DFT results

We ran r²SCAN on TiMoN (space group P3m1) and found that its phonon-limited basal-plane resistivity at 300 K is 21.11 μΩ-cm, its 300 K lattice-scattering resistivity along c is 17.23 μΩ-cm, its electron-phonon mass enhancement parameter λ is 0.459 and its electron mean free path λ (300 K) is 5.892 nm.

When 211 MAX phase Ti₂AlC is calculated with r²SCAN, the phonon-limited basal-plane resistivity at 300 K is 8.394 μΩ-cm, the 300 K lattice-scattering resistivity along c is 32.36 μΩ-cm, the electron-phonon mass enhancement parameter λ is 0.162 and the electron mean free path λ (300 K) is 15.68 nm. Measurements on it find a resistivity of 40 μΩ cm (ceramic).

When Hf2ZrCN2 (space group P3m1) is calculated with GGA-PBEsol, the phonon-limited basal-plane resistivity at 300 K is 12.84 μΩ-cm, the 300 K lattice-scattering resistivity along c is 14.77 μΩ-cm and the electron mean free path λ (300 K) is 7.166 nm.

When face-centered tetragonal In (external pressure of 2 GPa) is calculated with r²SCAN (remark: doubtful: it relaxed to a cell whose proportions differ from the given one's by over 8%), the phonon-limited basal-plane resistivity at 300 K is 8.140 μΩ-cm, the 300 K lattice-scattering resistivity along c is 7.505 μΩ-cm, the electron-phonon mass enhancement parameter λ is 0.980 and the electron mean free path λ (300 K) is 9.410 nm. As measured, In (I4/mmm) at ambient pressure has a resistivity of 8.33 μΩ cm (in the basal plane, 298 K) and an electron–phonon coupling constant of 0.805 (tunnelling). As measured, In (tetragonal, I4/mmm) at ambient pressure has a resistivity of 8 μΩ cm (single crystal, along c, 298 K).